First-principles data

When hexagonal CaZrAu2Ga2 in P-6m2, hexagonal is calculated with r²SCAN, the Re ε_r at 633 nm wavelength is 6.9 and the Im(ε) at 633 nm is 19.